With PBEsol ΔSCF on r2SCAN+rVV10 geometries, we obtain for a surface Co atom (bonded to H and 9 Co, and to Si of the adsorbate; 0.1 Å above the adsorbate-free surface's top heavy atom; one of 2 alike) beside the adsorbed product of the step SiH3(NiPr2) → SiH3* + NiPr2* on pristine cobalt (0001) substrate (at a coverage of 1.19/nm²) (remark: its lab check passed, but had no case like this; the product may have lower forms; about the mean of a spin-split line) a core-level Co 2p3/2 binding-energy shift (relative to the substrate's own line) of -0.04 eV.